Simulation summary

crystal & space group & theory & volume [Å^3/atom] \\
\hline
MoGe & P4/nmm, no. 129 & rSCAN & 15.1 \\
VTlBa$_{2}$O$_{6}$ & Fm$\bar{3}$m, no. 225 & SCAN & 14.0 \\